Simulation summary

SiH(CH3)3 adsorbed on Ru(0001) precovered with 5.9 CH3 per nm², 1.02 nm² cell
functional: optB88-vdW//rev-vdW-DF2
remark: the same calculation in rev-vdW-DF2 missed its lab check on clean surfaces; an adsorbed state may be short-lived
adsorption energy E$_{ads}$ (negative = bound): -0.75 eV

wurtzite-phase Al$_{0.67}$Sc$_{0.33}$N (0001) layer between two grounded Ti-terminated TiN (111) contacts, 8 cation planes thick, ordered alloy with zigzag chains of the rarer cation, rock-salt TiN strained to fit the film, single domain, with Mg in place of all the outermost cations at its top interface, polarized toward the top interface
functional: PBEsol on r²SCAN+rVV10 geometries
remark: not checked against measurements; the electrode is strained by up to 5.6%; an interface reacted
Δ(E$_{CBM}$ − E$_{F}$) at the top interface relative to the stoichiometric termination: -0.58 eV

amorphous indium-gallium oxide (1:2 In:Ga), O atom (bonded to 3 In; to 4 In without the defect; 3.12 Å from the defect) at interstitial H (charge -1; as a hydroxyl; nearest metals Ga at 2.5 Å, In at 2.7 Å, Ga at 3.1 Å, In at 3.2 Å and Ga at 3.2 Å)
functional: LAK on r²SCAN geometries
remark: such values missed their lab check; a learned potential made the glass; the structure isn't a minimum in HSE06; metals trap two of the electrons, and in HSE06 such forms are almost never as stable as charge +1; includes a lasting rearrangement of the glass
C_Q(¹⁷O): 4.83 MHz

anatase (titanium dioxide), Zn$_\text{Ti}$ center, spin state with total moment 2 μB for defect charge +2 and 1 μB for defect charge +1
functional: HSE06 + one-dimensional multiphonon theory
remark: the same atoms are lower as another defect; the carrier changes its orbital on the way; from an extrapolated curve; other routes probably dominate; such values missed their lab check badly, and real capture can be far faster
direct multiphonon electron capture cross-section at 300 K, charge state +2: 1.2e-21 cm²
direct multiphonon electron capture cross-section at 150 K, charge state +2: 3e-22 cm²
direct multiphonon electron capture cross-section at 450 K, charge state +2: 5.8e-21 cm²
nonradiative electron capture coefficient at 300 K, direct multiphonon emission, for a center initially in charge state +2: 1.5e-14 cm³/s
activation energy of the electron capture cross-section near 300 K, charge state +2: 0.09 eV

freestanding ZrO$_{2}$ membrane with (101) faces and 7 cation layers, derived from the polar oIII polymorph (Pca2_1), uncapped clean surfaces, c-axis polar
functional: r²SCAN on r²SCAN+rVV10 geometries
remark: not checked against measurements; it may have no barrier to the lower form; only metastable
E$_{vac}$(P+ face) − E$_{vac}$(P− face): -1.80 eV

β-Si$_{3}$N$_{4}$(0001) (6.0 OH/nm², 6.0 NH/nm²), Zr atom (in C12H33N4Zr; bonded to 4 N, and to O of the surface) of reacted Zr(NEtMe)4 (turned into C12H33N4Zr (with H from the slab, on O)), adsorption density 0.67 nm⁻²
functional: r²SCAN on r²SCAN+rVV10 geometries
remark: the surface is metastable, as it has a lower form; other products may be lower
Bader charge on Zr in the ground state: 2.39 e
net Bader charge of the core-ionized zirconium atom, core-hole charge included: 2.30 e
adsorbate Bader electron gain in the core-hole state (overstates charge transfer): 0.13

CaO in the rock-salt structure with Be occupying 4 of the 16 Ca sites in the cell, monodomain at 0 K and constant strain, one unstressed quasi-random configuration, SG P1, pseudocubic lattice parameters a ≤ b ≤ c
functional: LDA
remark: not checked against measurements
dielectric constant along b between fields of ±1 MV/cm: 11.5
field-induced polarization along b at 1 MV/cm: 0.93 μC/cm²
energy storage density at 1 MV/cm along b: 0.46 J/cm³

amorphous In-Zn oxide (In:Zn = 1:3), O atom (bonded to 2 In and 2 Zn; 3.17 Å from the defect) at an O vacancy holding one H (charge +1; as H on metal; the missing O was bonded to 1 In and 3 Zn; nearest metals Zn at 1.8 Å, Zn at 2.0 Å, In at 2.4 Å, Zn at 2.5 Å and Zn at 3.0 Å)
functional: r2SCAN
remark: not checked against measurements; a learned potential made the glass; without the cell's charged background, about 0.2 eV higher per unit of positive charge; with the core hole its sign may differ
initial-state oxygen 1s core-electron binding energy minus its mean value in the film without defects: 0.23 eV
initial-state contribution to the O 1s binding energy shift, referenced to the same atom with no defect present: 0.12 eV